Calculated properties

SevenNet-l3i5 (machine-learned potential) gives a (100)-oriented surface of orthorhombic AlGa₂N₃ (space group Imm2, no. 44) (4.7 Å slab) a surface energy of 1.91 J/m².
r²SCAN gives a (100)-oriented surface of orthorhombic CsCNS (space group Pnma, no. 62) (12.3 Å slab) an electron affinity of 0.93 eV.
WC predicts that B substituting for P in MnCoP (space group Pnma) (25% B) has a density of states within about 0.4 eV of the Fermi level of 0.695 states/eV per atom, a spin polarisation near the Fermi level of 2.08 %, a net spin moment of the cell of 11.01 μB and a largest spin moment on one atom of 2.589 μB.
GGA-PBE predicts that a cadmium atom occupying an indium lattice site (site 1 of 6) in trigonal In₆PAs₃Sb₂ (space group P3m1, no. 156) (1/18 substitution) (remark: doubtful: the moment doesn't fit the electron count, so bands are partly filled on this k-mesh) has a net spin moment of the cell of 0.778 μB and a largest spin moment on one atom of 0.053 μB.
PBE+D3(BJ) gives an atomically thin sheet of 1T-hafnium disulfide (2 layers thick) a cleavage energy of 0.41 J/m².
GGA-PBE gives rhombohedral In₂Ga₂AlP₅ (space group R3m, no. 160) a volume of 23.0 Å³ per atom.
GGA-PBE gives a neutral carbon interstitial in orthorhombic ZrTa₂C₃ (space group Pmmm, no. 47) (24 atoms per supercell, pure elements as reference) a formation energy of 4.53 eV.
GGA-PBE predicts that a tin atom occupying an arsenic lattice site (site 2 of 2) in orthorhombic ordered AlP₀.₂₅As₀.₇₅ (space group Amm2, no. 38) (1/12 substitution) (remark: doubtful: it includes the strain energy of another functional's geometry) has a substitution energy of 2.49 eV.
WC gives Al substituting for Cd (next to 4 Se) in Cd4Se3Te (space group Pmm2) (12.5% Al) a calculated gap between filled and empty levels of 0.000 eV.
GGA-PBEsol gives N substituting for O (next to 3 Al and 1 Mg) in MgZnAl4O8 (space group F-43m) (12.5% N) a lattice constant a of 8.150 Å, a mean distance from the doped site to its 4 nearest neighbours of 1.955 Å and a change in volume per atom of 1.821 %.
GGA-PBEsol gives orthorhombic In₂AlGaPAs₃ (space group Pmm2, no. 25) a shear modulus (Hill average) of 34.34 GPa, a Young's modulus (Hill average) of 87.75 GPa, an energy of mixing from In2Ga2PAs3 and In2Al2PAs3 in the Pmm2 structure of 4.589 meV/atom, a Poisson's ratio (Hill average) of 0.278, a Vickers hardness (empirical estimate) of 5.186 GPa and a longitudinal speed of sound in a polycrystal of 4.771 km/s.
GGA-PBEsol predicts that a tantalum atom occupying a niobium lattice site in a sheet of NbReS₄ (25% Ta substitution) has a height between the outermost atoms of 3.192 Å, a mean distance from the doped site to its 6 nearest neighbours of 2.434 Å and a change in area per atom of 0.039 %.
DFT-LDA gives a sulfur atom occupying an arsenic lattice site in trigonal ordered GaAs₀.₅Sb₀.₅ (space group P3m1, no. 156) (25% S substitution) a density of states within about 0.4 eV of the Fermi level of 0.204 states/eV per atom.
r2SCAN+D3(BJ)-ATM gives an atomically thin sheet of H₂Al₂S₃O (remark: doubtful: the cell and its end members may not have kept one structure) an energy of mixing from HAlO2 and HAlS2 as such sheets of 127.2 meV/atom.
rev-vdW-DF2 predicts that an atomically thin sheet of orthorhombic germanium selenide (4 layers thick) has a mean distance to the nearest neighbour of 2.569 Å, a height between the outermost atoms of 19.17 Å and a mean spacing of the layers of 5.522 Å.
HSE06@PBE gives a (100)-oriented surface of orthorhombic ordered Hf₀.₅Zr₀.₅O₂ (space group Pmmn, no. 59) (7.1 Å slab) an ionization potential of 7.01 eV.
GGA-PBE predicts that a neutral vacancy on the indium sublattice in rhombohedral InGa₂AlO₆ (space group R3, no. 146) (40-atom simulation cell) has a mean outward shift of the defect site's first shell of neighbours of 0.113 Å and a largest shift of a host atom of 0.376 Å.
PBE0+D3(BJ) gives an aluminum atom occupying a gallium lattice site (site 1 of 8) in triclinic In₂Ga₈As₅Sb₅ (space group P1, no. 1) (1/16 substitution) (remark: doubtful: the step to a band edge, which was taken from another method's bands, may not hold here) a calculated widest gap near the Fermi level of 0.894 eV and a calculated gap between filled and empty levels of 0.894 eV.
PBE+SOC predicts that an atomically thin sheet of SnGeH (chlorine replacing the outermost hydrogen) has an ionization potential of 6.10 eV.
PBE+D3(BJ) predicts that monoclinic ZrSnS₄ (space group P2/m, no. 10) has a volume of 22.2 Å³ per atom.
GGA-PBEsol predicts that Nb2TiC3 (space group P-3m1) has a density of states within about 0.4 eV of the Fermi level of 0.338 states/eV per atom.
PBE+D3(BJ) gives a (010)-oriented surface of orthorhombic ordered Sn₀.₅Ge₀.₅O₂ (space group Pmn2₁, no. 31) (9.3 Å slab) an ionization potential of 8.04 eV.
GGA-PBEsol gives a (001)-oriented surface of monoclinic KAgSiO₃ (space group C2/c, no. 15) (5.0 Å slab) an electron affinity of 1.86 eV.
GGA-PBE gives monoclinic ordered PbS₀.₈Se₀.₂ (space group C2/m, no. 12) a lattice constant a of 14.18 Å, a lattice constant b of 4.277 Å and a lattice constant c of 10.48 Å.